According to PBE0-D3(BJ)//ωB97X-D3(BJ), the gas-phase ligand exchange Pt(CH3)3Cp + Zn(C2H5)2 → Pt(C2H5)(CH3)2Cp + Zn(C2H5)(CH3) (remark: not checked against measurements; DFT didn't confirm the whole path; part of the path wasn't followed, so the barrier may be higher) has a ΔH$_{TS}$ (298 K, singlet, step 2 of 2, vs. separated reactants) of 95.3 kJ mol⁻¹.

At the r²SCAN level, Zn on Al's site next to a vacancy of N in wurtzite AlN [P63mc] (net spin 0 μB at charge +2 and 1 μB at charge +1) (remark: such barriers missed their lab check, and real ones can be far lower) shows a ΔE$_b$ for e⁻ capture (Marcus), initial charge state +2 of 2.09 eV, an E$_b$,p (classical, CC diagram, q = +1 before capture) of 0.03 eV and a nonradiative hole capture barrier in the Marcus approximation, charge state +1 before capture of 0.03 eV.

According to r2SCAN+rVV10, (0001)-oriented wurtzite Al$_{0.67}$Sc$_{0.33}$N between shorted (110)-oriented molybdenum electrodes (8 cation planes thick, ordered alloy with zigzag chains of the rarer cation, bcc Mo strained to fit the film, abrupt single-domain model, with Hf in place of all the outermost cations at its top interface, polarized away from the top interface, at the interface that the polarization points toward) (remark: not checked against measurements) has an Al(film)–Mo(electrode) contacts per unit interface area of 19.3 per nm², a closest Al(film)···Mo(electrode) contact of 2.74 angstrom, a mean contact distance d(Al_film–Mo_electrode) of 3.00 angstrom, a Sc(film)–Mo(electrode) contacts per unit interface area of 15.7 per nm², a closest Sc(film)···Mo(electrode) contact of 2.78 angstrom and a mean contact distance d(Sc_film–Mo_electrode) of 3.43 angstrom.

According to PBEsol ΔSCF on HSE06 geometries, a Si atom (bonded to 1 F at 1.61 Å, 2 Si at 2.37 to 2.44 Å and 1 Ge at 2.41 Å; bonded to the added F; 0.5 Å into the Si0.5Ge0.5 from the Si0.5Ge0.5/SiO2 interface at the channel's upper face) at a Si dangling bond (backed by two Si and one Ge) with added F (charge 0; 0.2 Å into the amorphous SiO2 from the Si0.5Ge0.5/SiO2 interface at the channel's upper face) in a stack of HfO$_2$/SiO$_2$ on s-Si$_{0.5}$Ge$_{0.5}$(001) (pseudomorphic to Si) (remark: atoms' shifts narrowly missed their lab check; one small model of the interface; the alloy is an ordered stand-in; the frozen core made Si's shifts 12% too large in test molecules) has a Si 2p XPS chemical shift relative to the average binding energy inside defect-free Si$_{0.5}$Ge$_{0.5}$ of 1.03 eV, a Si 2p core-level shift in the initial-state approximation, relative to the average for atoms inside the Si$_{0.5}$Ge$_{0.5}$ in the absence of the defect of 0.69 eV and a Si 2p CLS, final-state term (zero at the mean line inside defect-free Si$_{0.5}$Ge$_{0.5}$) of 0.34 eV.

According to harmonic transition-state theory on r2SCAN+rVV10//rev-vdW-DF2, the reaction Rh(EtCp)(cod)* → Rh(cyclo[C(CHCH3)CHCHCHCH])(cod)* + H* on Rh(211) precovered with 7.3 CO per nm² (1.78 nm² cell, cod: 1,5-cyclooctadiene) (remark: the same calculation in rev-vdW-DF2 missed its lab check on clean surfaces' barriers; the barrier may be too high, as the path starts above the reactants' lowest state; the slab's lower magnetic state isn't used; may be too fast, as any rise to the separated fragments isn't counted) has a 200 °C forward rate constant, log10(k/s⁻¹) of 2.6, a 300 °C forward rate constant, log10(k/s⁻¹) of 4.2, a 400 °C forward rate constant, log10(k/s⁻¹) of 5.4 and a log10 of the reactive uptake coefficient at 300 °C, excluding site blocking by the layer of 0.0.

At the r2SCAN+rVV10 level, Me3Si-N(CH3)2 on the bare TaC(100) surface (molecular adsorbate, areal density 0.78 nm⁻²) (remark: this method missed its lab check) shows an adsorption energy, defined as E(adsorbate/surface) − E(surface) − E(free adsorbate) of -1.32 eV.

At the rev-vdW-DF2 level, Al(CH3CH(CH2)CH3)2 adsorbed on Al/Cu-terminated θ-CuAl2(101) shows a sum of net atomic Bader charges over the adsorbate of 0.40 e, a work function shift on adsorption at 1 adsorbate per 1.41 nm² of -0.17 eV and a highest unscaled harmonic adsorbate frequency ω$_{max}$ of 2993 cm⁻¹.

According to ωB97M-V/SMD//B3LYP-D4, the third intermediate in the aqueous cleavage of the Si-H bond of SiH2(NH2)-H (a cluster model of hydrogen-rich nitride or polysilazane) by OH⁻ (3 further explicit waters, etchant at 1 mol/L, associative path; at this point: adduct) has a Wiberg bond index of the Si–H bond to the leaving group of 0.79, a central Si atomic charge (IAO) of 1.01 e and a charge of the departing H atom in the intrinsic atomic orbital basis of -0.31 e.

According to r2SCAN molecular dynamics, the recoil ejection of SiCl from the surface of Si0.5Ge0.5(100)-(2×1), with one H on each dimer atom, then modified (H replaced by Cl: 6.5 per nm²) (kick along the outward normal to the group SiCl as a whole, which has 3 Si-Ge bonds to the surface and whose Si lies 2.03 Å below the highest atom, 1.22 nm² cell at 0 K, one trajectory after a recoil of 7.543 eV) has an E$_{kin}$,⊥(SiCl) at t = 129.03 fs of 0.98 eV, an E$_{kin}$,⊥(SiCl) at t = 159.54 fs of 0.76 eV and an E$_{kin}$,⊥(SiCl) at t = 194.42 fs of 0.63 eV.

At the HSE06-D3(BJ)//r2SCAN+rVV10 with a ωB97M-V cluster correction level, the etch step (*O)2Si(OH)2 + H2O(g) + H2O(g) → (*O)Si(OH)3 + *OH + H2O(g) (H2O breaking the Si-O back bond, with a second H2O as the proton's relay; once the site has reacted with 1 H2O) on α-cristobalite SiO2(101) with 4.9 NH2 per nm² (1.63 nm² cell) (remark: r2SCAN+rVV10 missed its lab check on barriers; a better way to the gas may need less; a higher saddle may lie on the way; a lower path may exist; the surface is metastable, as it has a lower form) shows an overall activation barrier including desorption (largest uphill energy difference from any state to a later one) of 1.17 eV.

At the r2SCAN with semicore states level, an O atom (bonded to 1 In and 2 Ga at 1.83 to 2.18 Å) in amorphous oxide with a metal composition of In:Ga:Zn = 1:1:4 (non-defective cell, melt-quench realization 6) (remark: such values missed their lab check; a learned potential made the glass) shows a ¹⁷O QCC (C_Q) of 4.29 MHz.

At the optB88-vdW//rev-vdW-DF2 level, BH$_3$* dissociation to BH$_2$* + H* on O/Mo(110) with 10.7 O atoms/nm² (slab cell with a surface area of 1.12 nm²) (remark: the same calculation in rev-vdW-DF2 missed its lab check on clean surfaces' barriers; the layer has a lower arrangement that the search missed; the layer rearranges into a higher form than its reference, and a lower one may exist; any barrier to entering the layer is left out) shows a transition-state level on the energy profile, with the gas-phase reactant as zero of -1.82 eV.

At the rev-vdW-DF2 level, RuCl₂(CO)₃* dissociation into RuCl₂(CO)₂* and CO* on B-precovered Ru(0001) (23.6 B/nm²) (simulation cell of 1.02 nm² in the surface plane) (remark: this method missed its lab check on clean surfaces' barriers; the layer has a lower arrangement that the search missed; the barrier may be too high, as the path starts above the reactants' lowest state; the saddle has no imaginary mode on a rigid slab; the search may have missed a lower arrangement of the layer; a lower path, on which other bonds change too, may exist) shows a transition-state level on the energy profile, with the gas-phase reactant as zero of -2.10 eV and a TS energy shift, covered minus clean surface, gas-referenced of 2.54 eV.

According to HSE, Ca on Ga's site with added H near the interface of Al2O3 on GaN(0001) (3.3 Å inside GaN from interface 1, Al$_2$O$_3$/GaN on the (0001) Ga face) (remark: one site in one model; not checked against measurements) has a detachment energy of hydrogen as a free atom, with the charge state staying at +1 of 3.27 eV and a binding energy with respect to free atomic hydrogen (positive if favorable) for a Fermi level at the GaN valence band edge of 3.81 eV.

According to binary-encounter-Bethe (BEB) theory on G0W0 levels//ωB97X-D3(BJ), gaseous GaH3(OH2) (name: aquatrihydridogallium) (remark: not checked against measurements) has a total cross section for ionization by electron impact at 12 eV of 0.404 Å², a total cross section for ionization by electron impact at 15 eV of 1.28 Å², a total cross section for ionization by electron impact at 20 eV of 2.77 Å², a total cross section for ionization by electron impact at 30 eV of 4.87 Å², a total cross section for ionization by electron impact at 50 eV of 6.62 Å² and a total cross section for ionization by electron impact at 70 eV of 7.03 Å².

At the PBEsol on r2SCAN geometries level, an extra Pd atom in amorphous Ru50Zr50 (relaxed from the largest voids, mean over sites) (remark: not checked against measurements; a learned potential made the glass) shows a solution energy referenced to bulk Pd of -0.73 eV and a solution energy at the transition state of the lowest-barrier hop (bulk Pd reference) of 0.37 eV.